Simulation summary

TiPtO4 [I41md]
functional: r²SCAN
cell parameter a: 6.497 angstrom
lattice constant c: 6.086 angstrom
D_calc: 7.936 g/cm3
avg. NN distance rNN: 1.947 angstrom
shortest interatomic distance: 1.926 angstrom

WIr2Al, (110) thin film, about 10 Å thick
functional: r²SCAN
work function Φ: 4.82 eV

SnGeBi4Te8 [Cm]
functional: HSE06@PBE
calculated band gap: 0.28 eV

Zr2Ti2BiSb [I4mm], (100) surface plane, 7.9 Å film
functional: GGA-PBEsol
mean density of states in a window of roughly ±0.2 eV centred on EF: 1.262 states/eV per atom